Computed values

When a C atom (bonded to 3 H and Hf, and to 3 Mo of the surface) of intact adsorbed HfCp2Me2 on adsorbate-free Mo(110) (adsorption density 0.89 nm⁻²) is calculated with r2SCAN ΔSCF on r2SCAN+rVV10 geometries (remark: not checked against measurements; partly dissociated, with a bond stretched by over 18%; at best metastable, as a reacted form is lower), the core-level C 1s binding-energy shift (relative to C bonded to 3 H and Hf in gaseous HfCp2Me2, after adding the adsorbate-free surface's work function) is 1.14 eV, the initial-state part of the C 1s shift (relative to C bonded to 3 H and Hf in gaseous HfCp2Me2, after adding the adsorbate-free surface's work function) is 3.96 eV and the final-state (screening) part of the C 1s shift (relative to C bonded to 3 H and Hf in gaseous HfCp2Me2, after adding the adsorbate-free surface's work function) is -2.82 eV. We ran LAK + Boltzmann transport with a constant mean free path on hexagonal AlSrGe in P-6m2, No. 187 (after r2SCAN structural relaxation) (remark: not checked against measurements; the lattice has imaginary phonons at 295 K in one or more functionals) and found that its transverse ordinary magnetoresistance Δρ/ρ0 (three-axis mean, B × mean free path = 100 T·nm) is 0.47 %, its transverse ordinary magnetoresistance Δρ/ρ0 (three-axis mean, B × mean free path = 1000 T·nm) is 23 %, its ordinary (orbital) longitudinal magnetoresistance averaged over three axes at a field–mean-free-path product of 100 T nm is 0.23 % and its ordinary (orbital) longitudinal magnetoresistance averaged over three axes at a field–mean-free-path product of 1000 T nm is 12 %. We ran DFT-LDA on the layered hexagonal polymorph of GaN (kept unbuckled) with scandium on 50% of all metal sites (those of one basal plane filled before the adjacent plane is started) (relaxed lattice, Ga24Sc24N48 simulation cell) (remark: not checked against measurements) and found that its energy relative to the wurtzite phase is 61.5 meV per formula unit. When a Zn atom (with a share of the trapped electrons; neighbours O at 1.84, 2.06 and 2.11 Å; nearest metal In at 2.43 Å; 3.86 Å from the defect) at an O vacancy holding one H (charge -1; as H on metal; the missing O was bonded to 3 In and 1 Ga; nearest metals Ga at 1.9 Å, In at 2.6 Å, In at 2.7 Å, In at 3.1 Å and Ga at 3.2 Å) in low-density a-InGaZnO4 (ρ = 5.53 g/cm³) is calculated with HSE06 on r2SCAN geometries (remark: such values missed their lab check; a learned potential made the glass; metals trap two of the electrons, and in HSE06 such forms are almost never as stable as charge +1; includes a lasting rearrangement of the glass), the ⁶⁷Zn C_Q is -31.8 MHz and the electric field gradient asymmetry parameter is 0.39. We ran ωB97X-D3(BJ) on gaseous ZnMe(SiCl3)⁻ (doublet, anion of: methyl(trichlorosilyl)zinc) and found that its zero-point vibrational energy is 1.081 eV. We ran r2SCAN meta-GGA on a Zn atom (bonded to 5 O; 3.97 Å from the defect) at an O vacancy (charge +2; the missing O was bonded to 1 Ga and 2 Zn; nearest metals Zn at 2.4 Å, Zn at 2.5 Å, Ga at 2.7 Å, In at 2.9 Å and Ga at 3.4 Å) in amorphous In-Ga-Zn-O (In:Ga:Zn = 5:1:3) (remark: such values missed their lab check; a learned potential made the glass) and found that its ⁶⁷Zn C_Q is 20.3 MHz and its electric field gradient asymmetry parameter is 0.69. When a C atom (bonded to H, 2 C and Mg; one of 6 alike) of intact adsorbed MgCp2 on amorphous HfO2 with 6.7 OH per nm² (coverage 0.84 per nm²) is calculated with r2SCAN ΔSCF on r2SCAN+rVV10 geometries (remark: its lab check passed, but had no case like this; one small patch, and a learned potential made the glass; partly dissociated, with a bond stretched by over 18%), the C 1s core ionization energy (relative to the vacuum level of the surface with no adsorbate, calibrated using one experimental peak) is 288.02 eV. We ran CCSD(T)//ωB97X-D3(BJ) on the dissociation of CHFI2 into CHI2 and F in the gas phase (remark: not checked against measurements) and found that its ΔE_diss(0 K) is 4.38 eV. We ran ωB97M-V/SMD//B3LYP-D4 on the oxidation of the Ge–H bond in GeH3-H by H2O2 in aqueous solution (one-step oxidation, [etchant] = 1 M, 3 extra explicit H2O) (remark: this method missed its lab check; B3LYP-D4 and ωB97M-V disagree, so the saddle may be misplaced; probably too high, as this functional overestimates saddles with a long O-O bond; ωB97M-V's barriers for Ge and SiGe are far above those from measured etch rates) and found that its Gibbs free energy of activation ΔG‡ at 25 °C for the greatest climb from the reactants or any previously reached minimum is 170.2 kJ/mol, its log10 of the per-bond transition state theory rate in s⁻¹ at 25 °C in 1 M etchant is -17.0 and its Eyring log(k2/M⁻¹ s⁻¹) per bond at 25 °C and infinite dilution is -17.0. We ran transition-state theory on HSE06-D3(BJ)//r2SCAN+rVV10 on the etch step (*O)2SiF(OH) + HF(g) + HF(g) → (*O)2SiF2 + HF(g) + H2O(g) (HF replacing OH, with a second HF as the proton's relay) on amorphous SiO2 with 4.1 OH per nm² (at a site where one Si atom starts bonded to F at 1.59, O at 1.59, O at 1.61, O at 1.63 Å, 1.45 nm² cell) (remark: r2SCAN+rVV10 missed its lab check on barriers; one patch of a glass that a learned potential made; one site of one small amorphous model; the products lie above the transition state; the reference surface relaxed to a lower form; the surface is metastable, as it has a lower form) and found that its log10 of the rate coefficient in s⁻¹ for crossing the activation barrier from the adsorbed state, 25 °C is 1.2, its log10 of the rate coefficient in s⁻¹ for crossing the activation barrier from the adsorbed state, 250 °C is 5.7 and its log10 of the rate coefficient in s⁻¹ for crossing the activation barrier from the adsorbed state, 600 °C is 8.0. We ran r2SCAN meta-GGA on an extra K atom in amorphous Al2SiO5 (charge +1, Fermi level at mid-gap, mean over cells' lowest sites) (remark: not checked against measurements; a learned potential made the glass) and found that its formation energy in the K-rich limit (bulk K reference) is -2.41 eV and its insertion energy relative to an isolated K atom is -3.25 eV. When a lead substitutional on zirconium in triclinic HZO in P-1, No. 2 (atomically ordered alloy) is calculated with r2SCAN with HSE06 band edges (remark: a further charge may be stable), the highest stable charge q is 0.00 e and the lowest stable defect charge state is -2 e. We ran r2SCAN on PBEsol geometries on N randomly substituted for C in cubic tantalum carbide in Fm-3m, No. 225 (C-site fraction 24%, overall site fraction 12.0/100) and found that its g(EF), electronic density of states per atom at the Fermi level is 0.32 states/(eV atom). We ran DFT (PBEsol) on the Mo impurity on the (111) surface of cubic copper in Fm-3m, No. 225 (hcp-site adsorption of Mo on the 12.4 Å wide terraces of unreconstructed (557), A steps ({100} microfacets), 1 adatom per 7.6 Å of step) and found that its local magnetic moment on Mo is 3.4 Bohr magnetons. We ran rev-vdW-DF2 on CH3CCCCH2 adsorbed on the Al/Rh-terminated RhAl(110) surface (remark: this method missed its lab check) and found that its formation energy referenced to gas-phase CH4 and H2 is 5.83 eV. When [VO2Cl2(OH)]2− in water (trigonal-bipyramidal geometry, singlet state) is calculated with B3LYP-D4/C-PCM with 12 explicit outer waters, the V–Cl bond length (avg.) is 2.514 Å, the V–oxo bond length (avg.) is 1.633 Å, the average V–O distance to the hydroxo ligands is 1.833 Å, the number of hydrogen bonds accepted from the solute by outer-shell water molecules is 1 and the number of hydrogen bonds accepted from outer-sphere water molecules is 9. When orthorhombic Al3Ni2La5 in Cmcm, No. 63 (r2SCAN-optimized geometry with lattice parameters b < c < a) is calculated with r2SCAN + spin-orbit coupling, the G/A (ballistic) across (111) is 0.247 ×10¹⁵ S/m². When a tellurium substitutional on oxygen in baddeleyite (zirconia) (ground-state structure at each charge state q) is calculated with HSE06 hybrid DFT (remark: not checked against measurements), the charge-state -1 relaxation volume, Fermi level pinned to the valence band edge is 14.5 Å3 and the defect relaxation volume in charge state -1 at EF = E_CBM is 15.0 Å3. We ran LC-ωPBE-D3(BJ)/SMD//B3LYP-D4 on the oxidation of SiH2(OH)–GeH3 (SiGe model cluster) at the Si–Ge bond by CH3COOOH(aq) (1 M etchant, +3 explicit H2O, multi-step oxidation) (remark: this method missed its lab check; ωB97M-V's barriers for Ge and SiGe are far above those from measured etch rates) and found that its Gibbs free energy of activation ΔG‡ at 25 °C for the greatest climb from the reactants or any previously reached minimum is 102.1 kJ/mol and its log10 of the per-bond transition state theory rate in s⁻¹ at 25 °C in 1 M etchant is -5.1. We ran r2SCAN+rVV10 on HfCl4-adsorbed slab of hydroxylated β-Ga2O3(010) with 5.8 terminal OH and 5.8 bridging OH per nm² (undissociated, 0.73 molecules/nm²) and found that its adsorbate net charge from Bader analysis is -0.09 e and its VL shift upon adsorption is 1.45 eV. When W(CO)6 on clean Ge(100)-p(2×2) with buckled dimers (undissociated, 0.78 molecules/nm²) is calculated with r2SCAN+rVV10 (remark: this method missed its lab check; at best metastable, as a reacted form is lower in r2SCAN+rVV10), the adsorption energy (negative if bound) is -0.51 eV. We ran binary-encounter-Bethe (BEB) theory on Hartree-Fock orbitals with an ωB97M-V threshold on gaseous InFBr2 (name: dibromofluoroindium) (remark: not checked against measurements) and found that its total EI cross section (100 eV) is 11.2 Å², its total EI cross section (200 eV) is 9.10 Å², its total EI cross section (500 eV) is 5.52 Å² and its total EI cross section (1000 eV) is 3.41 Å². When gaseous IrCp(NMe3) (name: (cyclopentadienyl)(trimethylamine)iridium) is calculated with B2GP-PLYP-D3(BJ)//ωB97X-D3(BJ) (remark: not checked against measurements), the IP_vert is 5.60 eV, the IE_ad (rearranged cation structure) is 5.22 eV, the electron affinity (adiabatic, anion rearranged) is 0.34 eV and the vertical detachment energy of the isomerized anion is 0.93 eV. We ran r2SCAN meta-GGA on a sodium substitutional on indium in bixbyite indium oxide (Wyckoff 24d, CN = 6 (O), d_avg = 2.19 Å) and found that its Na–O nearest-neighbour bond length for charge 0 is 2.21 Å, its off-centre displacement of the Na atom at charge 0 is 0.22 Å, its Na–O nearest-neighbour bond length for charge -1 is 2.19 Å, its off-centre displacement of the Na atom at charge -1 is 0.07 Å, its Na–O nearest-neighbour bond length for charge -2 is 2.22 Å and its off-centre displacement of the Na atom at charge -2 is 0.02 Å. When polar orthorhombic Hf0.5Zr0.5O2 (space group 29) with cation-site Gd at 6.25% and compensating O vacancies on 1.56% of the O sublattice ((111) thin film, in-plane biaxial strain 0%, one Hf15Zr15Gd2O63 quasirandom supercell, homogeneous ferroelectric switching along the polar/spacer layer-exchange path) is calculated with r2SCAN meta-GGA (remark: not checked against measurements), the ferroelectric switching barrier is 47.5 meV per formula unit, the energy difference between the reversed and initial states at fixed dopant positions is 17.6 meV per formula unit and the ferroelectric polarization Ps along c, half of the total reversal 2P_s is 46.3 μC/cm². When monoclinic (P21/c) Hf0.5Zr0.5O2 with Mo on 12.5% of the cation sites and compensating vacancies on 6.25% of the cation sites (stress-free, one quasi-random Zr14Hf12Mo4O64 cell) is calculated with r2SCAN+rVV10 (remark: not checked against measurements), the one third of the trace of the optical dielectric tensor is 4.98. When H3PO4 attack on a GeH2(SiH3)-OH cluster representing SiGe with Ge–O bond rupture in aqueous medium (3 extra explicit H2O, [etchant] = 1 M, associative pathway) is calculated with LC-ωPBE-D3(BJ)/SMD//B3LYP-D4 (remark: this method missed its lab check; the change with temperature is unreliable), the log10 of the per-bond transition state theory rate in s⁻¹ at 80 °C in 1 M etchant is 4.7 and the log10 of the per-bond transition state theory rate in s⁻¹ at 160 °C in 1 M etchant is 4.5. When F⁻-mediated splitting of Ge(SiH3)(OH)2-SiH3 (SiGe model cluster) at its Ge–Si bond under aqueous conditions (reactants plus 6 explicit H2O, etchant conc. 1 M, direct non-adduct route) is calculated with r2SCAN-D4/SMD//B3LYP-D4 (remark: this method missed its lab check; ωB97M-V's barriers for Ge and SiGe are far above those from measured etch rates), the Gibbs free energy of activation ΔG‡ at 25 °C for the greatest climb from the reactants or any previously reached minimum is 123.9 kJ/mol and the log10 of the per-bond transition state theory rate in s⁻¹ at 25 °C in 1 M etchant is -8.9. When cubic InCu4Ca in F-43m, No. 216 is calculated with r2SCAN meta-GGA, the cell parameter a is 7.186 Å. When the gas-phase reaction Hf(CH3O)(MeCp)2(CH3) + SiH3NHSiH3 → Hf(N(SiH3)2)(CH3O)(MeCp)2 + CH4 (second reactant: a molecular model of an imide bridge; surface modeled: silicon nitride) is calculated with PW6B95-D3(BJ)//ωB97X-D3(BJ) (remark: not checked against measurements), the enthalpy change from reactants to products at 298 K is -138.0 kJ/mol. When a boron substitutional on carbon neighboring interstitial fluorine in 4H-silicon carbide (4H polytype, charge +1, spin 1/2, on the quasi-cubic site of C, about Cs symmetry, nucleus: Si with 3 C at 1.84 to 1.87 Å and 1 B at 2.08 Å, 2.08 Å from the atom with the most spin) is calculated with HSE06 hybrid DFT (remark: the isotropic part lacks core polarization), the A_iso(²⁹Si) is -32.2 MHz and the axial component b of the ²⁹Si hyperfine tensor (A∥ = a + 2b) is -29.9 MHz. We ran rev-vdW-DF2 on pseudomorphic Mo on TiN(111), with a full layer of O in the places of the next N (remark: the same calculation in r2SCAN+rVV10 missed its lab check on wetting; an idealized termination) and found that its energy cost per film atom of growing monolayer 1 from strain-free bulk metal (negative when wetting is favoured) is 2.16 eV, its layer 2 addition energy per atom, relative to the equilibrium bulk metal is -0.20 eV, its layer 3 addition energy per atom, relative to the equilibrium bulk metal is 0.68 eV, its change in surface energy on adding the first monolayer, relative to the bulk metal is 4.47 J/m² and its adsorption energy per atom of the first monolayer, free-atom reference (positive = exothermic) is 4.60 eV.